Calculated properties

Formula	Space group	Method	Remark	Volume [Å³/atom]
copper cadmium germanium selenide	Pmn2₁	DFT-r2SCAN	-	23.1
ordered In₀.₂₅Ga₀.₇₅Sb₀.₂₅As₀.₇₅	Pmm2	DFT-r2SCAN	doubtful: two programs disagree under PBEsol	25.6
MnReTa₂	Pmma	DFT-PBEsol	-	15.0
SrAg2SiTe3Se	P1	DFT-HSE06	-	30.1
AlCuLaSi₂	I-4m2	r2SCAN+SOC	-	18.1
Sn₂Pt₇PdZr₈Ge₂Si₄	Cm	DFT-HSE06	-	19.6
Zr2PtPdGa2	P-6m2	DFT-PBEsol	-	16.7
ordered MgMnTe₀.₅Se₁.₅	Fmm2	DFT-PBEsol	not the ground state	26.8
Bi₂Ca₄O	I4/mmm	DFT-PBEsol	-	25.8
SnV₃Ge₅	C2	DFT-PBEsol	-	15.1
Pd₄HfMg₃	P4/mmm	DFT-r2SCAN	-	16.5
ordered AlP₀.₂₅As₀.₅Sb₀.₂₅	I-4	DFT-HSE06	-	23.7
PtAg2	P2/m	DFT-PBEsol	-	16.0
AlCoLa	Pbcm	DFT-PBEsol	-	19.1
W₇Ta	P-4m2	PET-MAD-S 1.6 (machine-learned potential)	-	16.4
CuZnS₂	P-4m2	DFT-PBEsol	-	18.0